First-principles data

## WSi2 (I4/mmm), In migration by the interstitial mechanism
optB86b-vdW on r2SCAN geometries results
remark: not checked against measurements; may not be converged with the cell's size; a lower, disordered structure isn't counted
transition-state solution energy of In, highest saddle, vs. elemental bulk In: 9.87 eV